Computed values

At the DFT (PBEsol) level, ZrAuF₆ [No. 225] shows a density of states within about 0.2 eV of the Fermi level of 0.721 states/eV per atom. At the r2SCAN meta-GGA level, U₂NBiSe₂ [No. 115] shows a formation energy of -0.7 eV per atom. At the PET-OMat-S+D3(BJ) (machine-learned potential) level, Sb₂SSeTe [No. 12] ((100) in-plane biaxial strain of -3%) shows an energy relative to the unstrained cell of 11.27 meV/atom and a mean in-plane stress, positive in tension of -2.337 GPa. At the TM level, Ca3PtPd8 [R-3m] shows a density of states within about 0.4 eV of the Fermi level of 0.614 states/eV per atom. At the MACE-MPA-0 (machine-learned potential) level, Zr₂VNi₄Si₄ [No. 44] shows a shear modulus (Hill average) of 99.22 GPa, a Young's modulus (Hill average) of 247.3 GPa, a Poisson's ratio (Hill average) of 0.246, a longitudinal speed of sound in a polycrystal of 6.794 km/s, a transverse speed of sound in a polycrystal of 3.942 km/s and an elastic Debye temperature of 544.0 K. According to DFT (PBEsol), Ba2Cu2Te2Se [C2/m] has a hole mass (harmonic mean over directions) of 0.364 m_e. According to MACE-MPA-0 (machine-learned potential), Rh3Ni7 [C2/m] has a lowest optical phonon at the zone centre (negative if imaginary) of 99.36 cm⁻¹. At the r2SCAN+D3(BJ) level, delafossite AgScO₂ shows a formation energy of -2.5 eV per atom.